First-principles data

Formula	System	Functional	Remark	Segregation energy at the most stable site, relative to a substitutional site in bulk NiAl (negative = favorable segregation) [eV]
Ti substituting for Ni at the Σ5 (210)[001] symmetric tilt grain boundary in NiAl with the CsCl structure	1 solute atom per 0.73 nm²	RPBE	not checked against measurements	-0.92